Simulation summary

FePd6Pb2 (space group I4/mmm); r2SCAN (remark: the magnetic order is undecided); net magnetization: 0.43 μ_B/atom
SrKPO4 (space group Pnma, no. 62); r2SCAN; net magnetization: 0.00 μ_B/atom
Cr3K2S6 (space group C2/m, no. 12); r2SCAN (remark: the magnetic order is undecided); net magnetization: 0.73 μ_B/atom
TbLiSe2 (space group R-3m, no. 166); r2SCAN (remark: 4f moments left out); net magnetization: 0.00 μ_B/atom
ordered Hg0.125Zn0.875Te (space group F-43m, no. 216); r²SCAN+rVV10; net magnetization: 0.00 μ_B/atom
C6H12P6O2N8Cl6 (space group P-1); r²SCAN+rVV10; net magnetization: 0.00 μ_B/atom
Ti2GaAl4Ge (space group Cmmm); PBEsol; net magnetization: 0.00 μ_B/atom
rhombohedral FeBiO3; r2SCAN; net magnetization: 0.00 μ_B/atom [expt.: FeBiO3 (perovskite): saturation moment per atom 0.01 μB (in a saturating field, 5 K, weak ferromagnetism of canted antiferromagnet, epitaxial film, SQUID magnetometry)]
Ti4WC4N (space group Cmcm); r2SCAN; net magnetization: 0.00 μ_B/atom
PbLaGe (space group Cmcm, no. 63); r2SCAN; net magnetization: 0.00 μ_B/atom
Al4LaC3N (space group C2/m, no. 12); r2SCAN; net magnetization: 0.00 μ_B/atom
Nb8Rb3O12 (space group I4/mmm, no. 139); PBEsol; net magnetization: 0.00 μ_B/atom
RuCa2O4 (space group Pbam, no. 55); r2SCAN; net magnetization: 0.00 μ_B/atom
Zn3BiBa5KGe5O21 (space group P21, no. 4); r2SCAN; net magnetization: 0.00 μ_B/atom
Mg2CaN2 (space group P-3m1, no. 164); r²SCAN+rVV10; net magnetization: 0.00 μ_B/atom
PdW2N3 (space group P-6m2); PBEsol; net magnetization: 0.00 μ_B/atom
Hf2TiNb4C5 (space group P-3m1); r2SCAN; net magnetization: 0.00 μ_B/atom
Ti5CrN6 (space group C2/m, no. 12); r2SCAN; net magnetization: 0.00 μ_B/atom
Rb5H4 (space group P-3m1, no. 164); r²SCAN+rVV10; net magnetization: 0.00 μ_B/atom
Au38Y18Cs (space group Fmm2, no. 42); r2SCAN; net magnetization: 0.00 μ_B/atom
Ti2HfMg (space group P-3m1, no. 164); r2SCAN; net magnetization: 0.00 μ_B/atom
WHgSe2 (space group P63/mmc, no. 194); r²SCAN+rVV10; net magnetization: 0.00 μ_B/atom
SnPbGa3Hf10C6 (space group P3m1, no. 156); PBEsol; net magnetization: 0.00 μ_B/atom
RuCrCl6 (space group R3, no. 146); r²SCAN+U+rVV10; net magnetization: 0.00 μ_B/atom